First-principles data

formula	symmetry	theory	result
spinel Sc2ZnTe4	-	r²SCAN+rVV10	number of 5p electrons per tellurium atom in filled states 4.8; centre of gravity of the occupied Te 5p states with respect to the Fermi energy -2.46 eV
PdPtAuIn	Pmmm	r²SCAN	number of 5s electrons per indium atom in filled states 1.2; centre of gravity of the occupied In 5s states with respect to the Fermi energy -6.10 eV; number of 5p electrons per indium atom in filled states 2.0; centre of gravity of the occupied In 5p states with respect to the Fermi energy -4.51 eV